Computed values

(100)-oriented GaAl2Sb3 surface (Imm2), d_slab = 6.5 Å | PET-OMAD-S (machine-learned potential) | surface energy per unit area: 0.59 J m-2
(10-10)-oriented ScInGa2O6 surface (P-3m1), d_slab = 11.5 Å | DFT (PBEsol) | surface energy per unit area: 1.03 J m-2
gallium phosphide (GaP) (R-3m), (0001)-oriented surface, d_slab = 12.9 Å | PBE+D3 | surface energy per unit area: 1.60 J m-2 [measured: GaP (zinc-blende, F-43m): surface energy 1.9 J/m² ((110) face)]
(010)-oriented Nb3CN2 surface (Immm), d_slab = 8.8 Å | LDA (VWN) (remark: doubtful: it includes the strain energy of another functional's geometry) | surface energy per unit area: 1.86 J m-2